At the transition-state theory on rev-vdW-DF2//r2SCAN+rVV10 level, the reaction SiH2Cl2(g) → SiH2Cl* + Cl* (dissociative adsorption; SiH2Cl goes to the Ge atom and Cl to the Ga atom) at the two atoms of one dimer (bare Ge and bare Ga) on 2×1-reconstructed Ge(001), otherwise H-terminated (A = 2.56 nm² per surface cell) (remark: r2SCAN+rVV10 missed its lab check on barriers) shows a log10 of the rate of crossing the barrier in s⁻¹ (from the gas at 1 Torr, per free site, 300 °C) of 0.1, a log10 of the rate of crossing the barrier in s⁻¹ (from the gas at 1 Torr, per free site, 400 °C) of 0.3, a log10 of the rate of crossing the barrier in s⁻¹ (from the gas at 1 Torr, per free site, 500 °C) of 0.5, a log10 of the rate constant of crossing the barrier in s⁻¹ (from the adsorbed state, 300 °C) of 8.0, a log10 of the rate constant of crossing the barrier in s⁻¹ (from the adsorbed state, 400 °C) of 8.6 and a log10 of the rate constant of crossing the barrier in s⁻¹ (from the adsorbed state, 500 °C) of 9.1.

According to rev-vdW-DF2, the dissociation of adsorbed SiH3Cl into adsorbed SiH3 and adsorbed Cl on the Si-terminated (111) surface of CoSi2 precovered with 4.0 cyclopentadienyl (Cp) per nm² (in-plane cell area 1.49 nm²) (remark: the layer has a lower arrangement that the search missed; a structure isn't fully relaxed; a lower path, on which other bonds change too, may exist; the barrier may be too low, as DFT didn't follow the whole path) has a Si-Cl distance in the transition state (breaking bond) of 3.64 Å, a magnitude of the transition state's imaginary frequency (rigid slab) of 61 cm-1, a net Bader charge on the adsorbate in the transition state of -0.69 e and a zero-point correction to the forward barrier of -0.11 eV.

According to rev-vdW-DF2, free-standing Janus MoSSe ML (2H) containing Cr at one Mo site (remark: its spin or shape changed in this method; such values missed their lab check) has a transition level above valence band (0/-1) of 1.70 eV, a transition level below conduction band (0/-1) of -0.09 eV and a transition level relative to the vacuum level (0/-1) of -4.16 eV.

According to DFT-r2SCAN, an O atom (bonded to 1 Ga and 2 Zn; 3.06 Å from the defect) at interstitial H (charge -1; as a hydroxyl; nearest metals Ga at 2.4 Å, Ga at 2.4 Å, Zn at 2.6 Å, Ga at 3.2 Å and Ga at 3.3 Å) in InGaZnO4 quenched into the amorphous state at 3 K ps⁻¹ (remark: such values missed their lab check; a learned potential made the glass; it may ionize in a larger cell; metals trap two of the electrons, and in HSE06 such forms are almost never as stable as charge +1) has a quadrupole coupling C_Q of ¹⁷O of -5.91 MHz and a field-gradient asymmetry η of 0.74.

According to r2SCAN+rVV10//rev-vdW-DF2, (CH3)2NNH2* dissociation into CH3N(CH2)NH2* + H* on the Mo(110) surface at an acac coverage of 2.3 nm⁻² (1.75 nm² cell, acac: acetylacetonate) (remark: the same calculation in rev-vdW-DF2 missed its lab check on clean surfaces' barriers; the layer has a lower arrangement that the search missed; any barrier to entering the layer is left out) has an energy of the transition state relative to the gas-phase reactant of -0.88 eV.

According to DFT-r2SCAN, an O atom (neighbours Ga at 1.88 Å (which has 4 O), Zn at 1.91 Å (4 O), Zn at 1.94 Å (4 O), Zn at 2.35 Å (4 O); 2.41 Å from the defect) at interstitial H (charge -1; as H on metal; nearest metals Zn at 1.7 Å, Ga at 1.8 Å, Zn at 2.6 Å, Ga at 2.7 Å and Zn at 2.7 Å) in amorphous Ga-Zn-O with Ga:Zn = 1:1 (remark: not checked against measurements; a learned potential made the glass; usually not the lowest form at this charge; without the cell's charged background, about 0.2 eV higher per unit of positive charge; with the core hole its sign may differ) has an initial-state O 1s binding-energy shift (relative to its element's mean in the defect-free film) of -0.32 eV and an initial-state O 1s binding-energy shift (relative to the same atom without the defect) of -0.98 eV.

According to PBEsol ΔSCF on r2SCAN+rVV10 geometries, a C atom (in C9H24HfN3; bonded to 3 H and N; one of 3 alike) of the adsorbed product of the step Si-H* + Hf(NEtMe)4 → Si-Hf(NEtMe)3* + HNEtMe on Si0.5Ge0.5(100)-(2×1), with one H on each dimer atom (coverage 0.82 per nm²) (remark: not checked against measurements; one random arrangement of the alloy; the product may have lower forms) has a core-level C 1s binding-energy shift (relative to C bonded to 3 H and N in gaseous Hf(NEtMe)4, a mean over 4 such atoms) of -0.54 eV.

At the PBEsol on HSE06 geometries level, a pair made of C on the N site and Mg on the B site in c-BN (charge -1, spin 1/2, about C3v symmetry, nucleus: Mg with 3 N at 1.83 Å and 1 C at 1.88 Å, part of the defect, 1.88 Å from the atom with the most spin) shows a quadrupole coupling eQVzz/h of ²⁵Mg of 11.6 MHz and a net spin on the atom (in its Voronoi cell) of 0.085 electrons.